Calculated properties

When Cs2TlVSe4 (I-42m) (-2.25% uniaxial strain along [110]) is calculated with DFT (LDA), the energy relative to the unstrained cell is 0.078 meV/atom and the uniaxial stress, positive in tension is -0.027 GPa. We ran DFT-PBEsol on MgTi₂O₄ spinel (Fd3̄m, No. 227) (+2% uniaxial strain along [001]) (remark: without LO-TO splitting) and found that its highest zone-center phonon is 640 cm⁻¹. When Pt2CdAl (P4/mmm) is calculated with DFT-PBEsol, the formation energy is -0.74 eV per atom. When lead(IV) sulfide (PbS₂) (I4/mcm, No. 140) is calculated with DFT-HSE06, the theoretical smallest direct gap is 1.371 eV.